First-principles data

Calculations on the (0001) beta-silicon nitride surface (film thickness 7.2 Å) with HSE06@PBE yield a calculated band gap of 3.3 eV. In experiments on bulk Si3N4 (amorphous), the band gap is 5.0 eV (298 K). Calculations on TaNb2Si6 (space group C222) with PBE yield a density of 6.720 g/cm³, a mean distance to the nearest neighbour of 2.585 Å, a lattice constant a of 4.810 Å, a lattice constant b of 8.327 Å, a lattice constant c of 6.604 Å and a mean distance from Ta to its 10 nearest neighbours of 2.716 Å. Calculations on the (001) AuCuAl2 surface (space group P21/m) (film thickness 12.6 Å) with PBEsol yield a mean distance to the nearest neighbour of 2.487 Å, a distance between the film's outermost nuclei of 11.73 Å and a shortest distance between two atoms of 2.404 Å. Calculations on a Sn dopant on an Al site in ScAlSe3 (space group P3m1) (sublattice concentration 1/7) with rev-vdW-DF2 yield a substitution energy of 2.0 eV. Calculations on the (110) GeSiO4 surface (space group C2221) (film thickness 15.0 Å) with SCAN yield a calculated band gap of 4.9 eV. With PBE, we obtain for Pb2SnS2Te (space group P3m1) (remark: doubtful: the gap is so narrow that the bands may be inverted) an electron effective mass of 0.12 m_e. With r2SCAN, we obtain for a Zn dopant on an In site in ScInSi2O7 (space group C2) (sublattice concentration 1/4) a net spin moment of the cell of 1 μB and a largest spin moment on one atom of 0.134 μB. Calculations on a Ge dopant on an As site (next to 4 Al) in InGa2Al2As5 (space group R3m) (20% Ge substitution) with r2SCANh (remark: doubtful) yield a net spin moment of the cell of 0.000 μB and a largest spin moment on one atom of 0.000 μB. Calculations on TaNb2W3C5 (space group Cm) with PET-MAD-S 1.6 (machine-learned potential) yield a shear modulus (Hill average) of 137.7 GPa, a Young's modulus (Hill average) of 353.5 GPa, a highest zone-centre vibration of the computed cell of 678.3 cm⁻¹, an energy of mixing from Nb3W3C5 and Ta3W3C5 in the Cm structure of 1.850 meV/atom, a Poisson's ratio (Hill average) of 0.284 and a longitudinal speed of sound in a polycrystal of 5.931 km/s. Calculations on Bi substituting for Zr in HfZrO4 (space group Pban) (1 in 4) with PBE yield a substitution energy of 8.0 eV. With PBEsol, we obtain for an O dopant on a N site (next to 4 In and 2 Sc) in Sc2InN3 (space group I4/mmm) (sublattice concentration 1/15) (remark: doubtful: it includes the strain energy of another functional's geometry) a substitution energy of -2.5 eV. Calculations on the (11-20) CuPt-ordered InAlP2 surface (film thickness 4.0 Å) with PBE yield an electron affinity of 3.9 eV. Calculations on an atomically thin sheet of ZrTiSe4 (space group P2/m) (layer number N = 1) with LDA (remark: doubtful) yield a density of states within about 0.2 eV of the Fermi level of 0.168 states/eV per atom. Calculations on the (001) surface of orthorhombic NiGe (space group Pnma) (8.6 Å film) with r2SCAN (remark: doubtful) yield a density of states within about 0.2 eV of the Fermi level of 0.440 states/eV per atom. Calculations on W2MoSi6 (space group C222) with PET-MAD-S 1.6 (machine-learned potential) yield a volume of 13 Å³/atom. Calculations on strontium aluminum niobate (Sr2AlNbO6) (space group P4/mmm) with PBE yield a calculated band gap of 0.5 eV. Calculations on a Zr dopant on a Hf site in cubic Laves phase HfZn2 (sublattice concentration 1/8) with r2SCAN yield a substitution energy of -0.2 eV. With PET-OMat-S (machine-learned potential), we obtain for NbTa2VSe8 (space group P-1) (remark: not the ground state) a formation energy of -0.6 eV/atom. Calculations on an I dopant on a Se site in W2S3Se (space group Pmn21) (sublattice concentration 1/4) with PBE+D3(BJ) yield a lattice constant a of 3.189 Å, a lattice constant b of 12.54 Å, a lattice constant c of 5.507 Å, a mean distance from the doped site to its 3 nearest neighbours of 2.778 Å and a change in volume per atom of 1.662 %. Calculations on the (001) face of titanium nitride (TiN) (film thickness 4.2 Å) with PW91 (remark: doubtful: it includes the strain energy of another functional's geometry) yield a surface energy of 1.3 J/m2. Calculations on the (10-11) hexagonal-diamond germanium surface (7.7 Å layer with hydrogen surface passivation) with PBEsol yield a distance between the film's outermost nuclei other than H of 6.679 Å and a shortest distance between two atoms other than H of 2.421 Å. With r2SCAN, we obtain for HfWO4 (space group Pc) a calculated band gap of 0.0 eV. Calculations on the (11-20) AlInO3 surface (space group R3c) (film thickness 7.7 Å) with HSE06@PBE yield a calculated smallest direct gap of 3.318 eV. With r2SCAN, we obtain for a Nb dopant on a Ti site (site 1 of 3) in TaTi3Si4 (space group Pmmm) (sublattice concentration 1/12) (remark: doubtful: it includes the strain energy of another functional's geometry) a substitution energy of 0.5 eV.